- β-Si₃N₄(0001) with NH₂ and NH coverages of 6.0 and 6.0 nm⁻², band of the antisymmetric Si-N stretch of NH bonded to two Si (one mode per cell) at the reacting site before the step Ru(dmbd)(CO)3 → Ru(dmbd)(CO)2* + CO (dmbd = 2,3-dimethylbutadiene), in-plane cell area of 1.5 nm²: DFT-PBEsol (remark: not checked against measurements; less sure, as it couples to atoms that were held; rough, from few k-points) in-plane infrared intensity I_x + I_y per cell 420 km/mol
- a-InGaZnO₄ surface at a coverage of 6.9 OH/nm², band of the Si-O stretch of O bonded to Ga and Si (one mode per cell) at the reacting site after the step O-SiH2(NHtBu)* + H2O → O-SiH2(OH)* + tBuNH2 (earlier: SiH2(NHtBu)2 binds at O-H and loses NHtBu as tBuNH2), in-plane cell area of 1.2 nm²: DFT-PBEsol (remark: not checked against measurements; one small patch, and a learned potential made the glass; the product may have lower forms; rough, from few k-points) in-plane infrared intensity I_x + I_y per cell 220 km/mol
- (101) surface of α-cristobalite SiO₂ with 4.9 Q³ silanols/nm², band of the bend of OH bonded to Si (mixed with the Si-O stretch of OH bonded to Si; motion of the slab's own bonds; 2 modes per cell) at the reacting site before the step O-H* + HfI4 → O-HfI3* + HI, in-plane cell area of 1.6 nm²: HSE06-D3(BJ) (remark: not checked against measurements) infrared intensity per cell for polarization perpendicular to the surface 0.7 km/mol
- Si0.5Ge0.5(100), with OH on each dimer's Si and H on its Ge, on alternate sides of the row, band of the symmetric C-H stretch of CH3 bonded to N (6 modes per cell) at the reacting site after the step O-H* + Hf(NMe2)4 → O-Hf(NMe2)3* + HNMe2, 1.2 nm² cell: r²SCAN+rVV10 (remark: not checked against measurements; one random arrangement of the alloy; the product may have lower forms) infrared intensity per cell for polarization perpendicular to the surface 66 km/mol